W<sub>2</sub>V<sub>2</sub>S<sub>5</sub>Te<sub>3</sub> (Cm) | PBE+D3(BJ) | lattice parameter a 25.01 Å | b-axis lattice constant 3.289 Å | lattice parameter c 5.685 Å
Sc4COCl4, sheet | PBEsol | lattice parameter a 3.355 Å | b-axis lattice constant 5.815 Å | thickness between the outermost atoms 5.728 Å